{"formula": "BaSrRhGe (barium strontium rhodium germanide)", "sg": "R3m", "xc": "r2SCAN meta-GGA", "DOS within ~0.4 eV of EF [states/eV per atom]": 0.890}
{"formula": "LaPdCuZn", "sg": "R3m", "xc": "HSE06 hybrid DFT", "DOS within ~0.4 eV of EF [states/eV per atom]": 0.484}
{"formula": "CaTi₂O₄ (calcium titanium oxide)", "sg": "Cmcm", "case": "Cr_Ca, 1 in 6", "xc": "r2SCAN meta-GGA", "remark": "doubtful: the cells may be in different spin or electronic states, so their differences needn't come from the stated change", "DOS within ~0.4 eV of EF [states/eV per atom]": 0.364}
{"formula": "Ta9Pd26Si", "sg": "I4/mmm", "xc": "r2SCAN meta-GGA", "DOS within ~0.4 eV of EF [states/eV per atom]": 0.381}